Computed values

Compound	Case	Functional	Remark	Chain tilt angle from the surface normal [°]
bare NiAl(110)	ordered monolayer of the carboxylic acid C19H38O2 (R-COOH → RCOO* + ½ H2, R = octadecyl), 4.33 molecules per nm², 1 per cell	rev-vdW-DF2	this kind of calculation missed its lab check; such tilts were far too large	41
bare Al(111) surface	ordered monolayer of the phosphonic acid C12H27O3P (R-PO(OH)2 → RPO3* + H2, R = dodecyl), Γ = 3.63 molecules nm⁻², 1/cell	rev-vdW-DF2	this kind of calculation missed its lab check; such tilts were far too large	49
hydroxylated rutile SnO2(110), with 4.7 terminal OH and 4.7 bridging OH per nm²	ordered monolayer of the silanetriol C10H7F17O3Si (O-H* + R-Si(OH)3 → O-Si(OH)2R* + H2O, R = 1H,1H,2H,2H-perfluorodecyl), Γ = 2.33 molecules nm⁻², 1/cell	rev-vdW-DF2	this kind of calculation missed its lab check; sensitive to the slab's thickness; such tilts were far too large; the silanes aren't cross-linked	51
uncoated TiN(100) substrate	ordered monolayer of the carboxylic acid C13H23F3O2 (R-COOH → RCOO* + ½ H2, R = 12,12,12-trifluorododecyl), Γ = 3.74 molecules nm⁻², 1/cell	rev-vdW-DF2	this kind of calculation missed its lab check; such tilts were far too large	49
bare Ni(111) surface	ordered monolayer of the sulfonic acid C12H26O3S (R-SO3H → RSO3* + ½ H2, R = dodecyl), Γ = 3.21 molecules nm⁻², 1/cell	rev-vdW-DF2	this kind of calculation missed its lab check; such tilts were far too large	57
(001) face of bare monoclinic HfO2	ordered monolayer of the carboxylic acid C7H5F9O2 (R-COOH → RCOO* + H*, R = 1H,1H,2H,2H-perfluorohexyl, H* on a surface anion), Γ = 1.9 molecules nm⁻², 1/cell	rev-vdW-DF2	this kind of calculation missed its lab check; such tilts were far too large; includes a rearrangement of the surface	73
bare Co(0001) surface	ordered monolayer of the thiol C12H10S (R-SH → RS* + ½ H2, R = biphenyl-4-yl), Γ = 3.17 molecules nm⁻², 1/cell	rev-vdW-DF2	this kind of calculation missed its lab check; such tilts were far too large	46
bare Pt(111) surface	ordered monolayer of the thiol C12H23F3S (R-SH → RS* + ½ H2, R = 12,12,12-trifluorododecyl), Γ = 5 molecules nm⁻², 1/cell	rev-vdW-DF2	this kind of calculation missed its lab check; such tilts were far too large	30
bare tetragonal SrTiO3(001), TiO2-ended	ordered monolayer of the thiol C6H6S (R-SH → RS* + H*, R = phenyl, H* on a surface anion), Γ = 3.3 molecules nm⁻², 1/cell	rev-vdW-DF2	this kind of calculation missed its lab check; such tilts were far too large	73
bare RuAl(110)	ordered monolayer of the alkyne C10H18 (R-C≡CH → RCC* + ½ H2, R = octyl), 3.99 molecules per nm², 1 per cell	rev-vdW-DF2	this kind of calculation missed its lab check; r2SCAN+rVV10's magnetism here may be an artefact; such tilts were far too large	44
bare Ta(110) surface	ordered monolayer of the carboxylic acid C12H22O2 (R-COOH → RCOO* + ½ H2, R = undec-10-enyl), Γ = 4.35 molecules nm⁻², 1/cell	rev-vdW-DF2	this kind of calculation missed its lab check; such tilts were far too large; a carboxylate has bent over, and binds through its carbon too	38
hydroxylated α-Al2O3(1-102) with 4.1 terminal and 4.1 bridging OH per nm²	ordered monolayer of the aminosilane C8H21NSi (O-H* + R-SiMe2(NMe2) → O-SiMe2R* + HNMe2, R = butyl), Γ = 2.05 molecules nm⁻², 1/cell	rev-vdW-DF2	this kind of calculation missed its lab check; such tilts were far too large	70
bare rutile TiO2(110)	ordered monolayer of the sulfonic acid C18H38O3S (R-SO3H → RSO3* + H*, R = octadecyl, H* on a surface anion), 2.61 molecules per nm², 1 per cell	rev-vdW-DF2	this kind of calculation missed its lab check; sensitive to the slab's thickness; such tilts were far too large	62
bare Nb(110) surface	ordered monolayer of the thiol C10H5F17S (R-SH → RS* + ½ H2, R = 1H,1H,2H,2H-perfluorodecyl), Γ = 2.61 molecules nm⁻², 1/cell	rev-vdW-DF2	this kind of calculation missed its lab check; such tilts were far too large	47
bare Rh(111) surface	ordered monolayer of the phosphonic acid C6H6F9O3P (R-PO(OH)2 → RPO3H* + ½ H2, R = 1H,1H,2H,2H-perfluorohexyl), Γ = 2.68 molecules nm⁻², 1/cell	rev-vdW-DF2	this kind of calculation missed its lab check; such tilts were far too large	55
α-quartz SiO2(10-10) with 7.6 vicinal silanols per nm²	ordered monolayer of the silanetriol C10H7F17O3Si (O-H* + R-Si(OH)3 → O-Si(OH)2R* + H2O, R = 1H,1H,2H,2H-perfluorodecyl), Γ = 3.82 molecules nm⁻², 1/cell	rev-vdW-DF2	this kind of calculation missed its lab check; such tilts were far too large; the silanes aren't cross-linked	17
bare Au(111) surface	ordered monolayer of the phosphonic acid C6H6F9O3P (R-PO(OH)2 → RPO3H* + ½ H2, R = 1H,1H,2H,2H-perfluorohexyl), Γ = 2.75 molecules nm⁻², 1/cell	rev-vdW-DF2	this kind of calculation missed its lab check; such tilts were far too large; without the herringbone reconstruction	55
bare Cu(100) surface	ordered monolayer of the sulfonic acid C10H5F17O3S (R-SO3H → RSO3* + ½ H2, R = 1H,1H,2H,2H-perfluorodecyl), Γ = 3.16 molecules nm⁻², 1/cell	rev-vdW-DF2	this kind of calculation missed its lab check; such tilts were far too large	42
bare AlN(10-10)	ordered monolayer of the alcohol C12H26O (R-OH → RO* + H*, R = dodecyl, H* on a surface anion), 3.24 molecules per nm², 1 per cell	rev-vdW-DF2	this kind of calculation missed its lab check; such tilts were far too large	55
uncoated MgO(100) substrate	ordered monolayer of the sulfonic acid C8H18O3S (R-SO3H → RSO3* + H*, R = octyl, H* on a surface anion), Γ = 3.79 molecules nm⁻², 1/cell	rev-vdW-DF2	this kind of calculation missed its lab check; such tilts were far too large	50